First-principles data

Task: estimate the PBEsol ΔSCF on r2SCAN geometries result for a defect pair of phosphorus substituting for carbon and vanadium substituting for silicon in 4H-SiC (P6₃mc, no. 186) (4H polytype, charge +2, on the C site with 4 Si at 1.89 Å and the Si site with 4 C at 1.88 to 1.89 Å, atom: P with 3 Si at 2.18 Å and 1 V at 2.34 Å, part of the defect) (remark: such values missed their lab check, which had only other elements).
Answer: core-level P 2p binding-energy shift (relative to P on Si's site at charge +1) -2.65 eV